With r2SCAN meta-GGA, we obtain for the tetragonal Al4C2SeS(100) surface [I-4] a surface energy of 1.87 J/m2.
With DFT (PBEsol), we obtain for orthorhombic Sc6SbSe4 [Cmcm] a shear modulus of 40 GPa and a Young's modulus of 104 GPa.
Calculations on the monoclinic FeCr2Se4(101) surface [C2/m] with r2SCAN meta-GGA yield a surface energy of 0.57 J/m2.
Calculations on MgSn2O3 [Cmcm] with r²SCAN+rVV10 yield a shear modulus of 24 GPa and a Young's modulus of 60 GPa.